Simulation summary

[PBE0-D3(BJ)//ωB97X-D3(BJ)] gas-phase reaction Hf(CH3)2Cp2 + cyclo[OSiH2OSiH2] → Hf(OSiH2OSiH2(cyclo[CHCHCHCHCH]))(CH3)2Cp, second reactant: a molecular model of a siloxane ring of two Si; surface modeled: silica (remark: not checked against measurements): ΔH‡ (298 K, singlet path, vs. separated reactants) = 60.1 kJ/mol
[ωB97M(2)//PBE0-D3(BJ)] the gas-phase reaction CrO2Cl2 + H2O → CrO2Cl(OH) + HCl (remark: not checked against measurements; the barrier from the reactants' complex may be much higher): H_TS − ΣH(separated reactants) at 298 K, one step = 72.3 kJ/mol
[PBE0-D3(BJ)] gas-phase reaction OsCp2 + HF → OsCpF + CpH (remark: not checked against measurements; the saddle lies below the separated products; the barrier from the reactants' complex may be much higher): H_TS − ΣH(separated reactants) at 298 K, one step = 188.3 kJ/mol, entropic term ΔS‡ of the one-step barrier at 298 K and 1 bar, measured from separated reactants = -116 J/(mol K)
[ωB97M(2)//PBE0-D3(BJ)] gas-phase reaction Al(N(CH3)2)2(CH3O) → AlH(N(CH3)2)(CH3O) + CH3NCH2 (remark: the same calculation in ωB97M-V missed its lab check on main-group barriers): activation enthalpy ΔH‡ at 298 K, one step = 181.3 kJ/mol